Computed values

compound, case, method, remark, harmonic vibrational frequency of the guest's 13th highest mode with the glass atoms frozen [1/cm]
SiO₂ (amorphous), "one CH4 molecule, at one cell's lowest site, centred 3.38 Å from the nearest atom of the undisturbed glass, closest contact H to O 2.82 Å, at rest", r²SCAN+rVV10, a learned potential made the glass, 70